Calculated properties

Compound	Symmetry	Case	Functional	Remark	Surface energy [J/m2]
SrS<sub>3</sub> (strontium sulfide)	Aea2, orthorhombic	(100) facet, 6.7 Å thick	MS-B86bl	-	0.19
ZnInGa intermetallic	C2/m, monoclinic	(001) facet, 17.9 Å thick	HSE03+SOC	doubtful: it includes the strain energy of another functional's geometry	0.75